Computed values

mBEEF gives the (100) TiZr$_2$N$_2$ surface [C2/m, monoclinic] (film thickness 9.2 Å) a work function φ of 2.9 eV.

HSE06 predicts that the (110) surface of Nb3In [P4/mmm] (9.6 Å film) has a work function φ of 4.7 eV.

WC predicts that a slab model of the (001) surface of CeSbTe (≈9 Å thick, Te → Se substitution at the outermost Te sites) has a work function φ of 4.2 eV.

EV93 predicts that the (110) Ti$_3$Se$_4$ surface [C2/m, monoclinic] (film thickness 16.6 Å) has a work function φ of 4.1 eV.